Computed values

wurtzite AlN (space group P63mc), Be on Al's site next to Zn on Al's site, charge -1, spin 1/2, about Cs symmetry, nucleus: N with 4 Al at 1.88 to 1.90 Å, 2.92 Å from the atom with the most spin, mean of 2 alike by HSE06 hybrid DFT -> isotropic ¹⁴N hyperfine coupling a 2.27 MHz, axial ¹⁴N hyperfine coupling b (A∥ = a + 2b) 1.78 MHz, quadrupole coupling eQVzz/h of ¹⁴N 0.15 MHz, field-gradient asymmetry η 0.29, net spin on the atom (in its Voronoi cell) 0.030 electrons, net s spin on the atom (in its PAW sphere) 0.001 electrons